Calculated properties

* Si(100)-(2×1) with two H per dimer, one on each dimer atom, reaction Si2H6 → SiH2(SiH3)* + H* (opening one of the surface's Si-Si bonds), surface cell area 1.18 nm²: HSE06-D3(BJ)//r²SCAN+rVV10 (remark: r2SCAN+rVV10 missed its lab check on barriers) activation barrier (from the adsorbed state) 2.26 eV, transition-state energy (relative to the separated reactants) 1.73 eV
* non-crystalline SiO2 with 4.1 surface OH groups per square nanometer, reaction O-H* + SiMe2Cl2 → O-SiMe2Cl* + HCl (SiMe2Cl2 = dichlorodimethylsilane), surface cell area 1.45 nm²: ωB97M-V//r²SCAN+rVV10 (remark: r2SCAN+rVV10 missed its lab check on barriers; one patch of a glass that a learned potential made; the adsorbed and transition states count from slightly different forms of the surface; the reference surface relaxed to a lower form; the slab has a lower form) activation barrier (from the adsorbed state) 1.06 eV
* otherwise clean (2×1)-Si(001) with a lone Ge atom right below the active site, reaction GeH3* → GeH2* + H* (decomposition of an adsorbed fragment; the group's H moves to a surface Si atom that is two bonds from its site, and its Ge atom bonds to a surface Si atom that is three or more bonds from its site) at the two atoms of one dimer (Si-GeH3 and Si-H), 2.36 nm² supercell: RPBE//r²SCAN+rVV10 (remark: r2SCAN+rVV10 missed its lab check on barriers; a lower path may exist; other bonds change too; the saddle covers only part of the step; the saddle may be that of another motion) activation barrier 1.19 eV
* (0001) surface of β-Si3N4 covered with 6.0 F/nm² and 6.0 NH/nm², ligand transfer F* + Sn(acac)2 → acac* + SnF(acac), which hands acac to a top Si atom (originally bonded to 3 N and 1 F), 1.50 nm² supercell: r²SCAN+rVV10 (remark: this method missed its lab check on barriers; a lower path may exist) activation barrier (from the adsorbed state) 2.06 eV, transition-state energy (relative to the separated reactants) 1.33 eV, reverse barrier (from the adsorbed products) 1.60 eV, overall barrier (largest rise from any state to a later one, desorption included) 2.06 eV